At the CCSD(T)//ωB97X-D3(BJ) level, the gas-phase dissociation InMe(SH) → InMe + SH (remark: not checked against measurements) shows a bond cleavage energy at 0 K of 1.76 eV.
According to HSE06 on r²SCAN geometries, an H atom (neighbours Ga at 1.60 Å (which has 3 O), Zn at 2.01 Å (4 O); nearest O at 2.53 and 2.63 Å) at interstitial H (charge -1; as H on metal; nearest metals Ga at 1.6 Å, Zn at 2.0 Å, Ga at 2.8 Å, In at 3.0 Å and Ga at 3.3 Å) in amorphous InGaZnO4 (remark: such values missed their lab check, which had only other elements; a learned potential made the glass; usually not the lowest form at this charge; includes a lasting rearrangement of the glass) has a C_Q (e²qQ/h) of ²H of 0.071 MHz and an asymmetry parameter η of the electric field gradient tensor of 0.15.